ordered HfPtZn0.5Hg0.5 in C2/m, monoclinic (ε_biax = +1.6% in the (001) plane) was studied in SevenNet-l3i5 (machine-learned potential) (remark: without LO-TO splitting), where its highest-frequency Γ mode without LO–TO splitting equals 219 cm⁻¹. Within HSE06, CaGa2Sb2O7 in R32, rhombohedral (remark: without LO-TO splitting) is found to have a highest-frequency Γ mode without LO–TO splitting of 882 cm⁻¹. ordered Mg0.25Cd0.25Zn0.5S in R3m, rhombohedral was studied in PBEsol (remark: without LO-TO splitting), where its highest-frequency Γ mode without LO–TO splitting equals 382 cm⁻¹. Nb5Ni in Cmmm, orthorhombic (ε_biax = +1% in the (001) plane) was studied in MACE-MPA-0 (machine-learned potential) (remark: without LO-TO splitting), where its highest-frequency Γ mode without LO–TO splitting equals 205 cm⁻¹.